Computed values

Calculations on the reaction Co(CO)3(NO) → Co(CO)2(NO)* + CO at a full inhibitor layer of (dimethylamino)trimethylsilane (bound by SiMe3(NMe2) + H* → SiC3H9* + C2H7N; 2.8 per nm²) on amorphous SiO2 with 4.1 OH/nm² (1.45 nm² cell, gas at 10 Pa) with transition-state theory on HSE06-D3(BJ)//r²SCAN+rVV10 (remark: not checked against measurements; its electronic state is in doubt; one patch of a glass that a learned potential made; the slab has a lower form; with estimated vibrations) yield an Arrhenius activation energy at 250 °C, relative to the adsorbed state of 1.40 eV, a log10 of the surface reaction rate constant relative to the adsorbed state, k in s⁻¹, T = 250 °C of 0.1, a log10 of the reverse rate constant in s⁻¹ at 250 °C of 11.6 and a log10 of the reaction probability per impingement at T = 250 °C of -13.2.